First-principles data

* SiO2 (P6222), at 9 GPa: rigid-ion Morse (force field) enthalpy relative to the P3121 phase 111.7 meV atom⁻¹